OFR2 predicts that Sr6Ag6Zn15Ga [P1] has a near-Fermi-level density of states (DOS, window half-width ≈ 0.4 eV) of 0.455 states/eV per atom.
PBEsol predicts that a neutral Co vacancy in NbCoAs [Pnma] (24-atom cell, from the pure elements) has a ΔEf of 0.55 eV.
HSE06 gives BeGeSb2 [I-42d] an electron effective mass of 0.26 m_e.
HISS gives PdAl2 [Fm-3m] a near-Fermi-level density of states (DOS, window half-width ≈ 0.4 eV) of 0.314 states/eV per atom.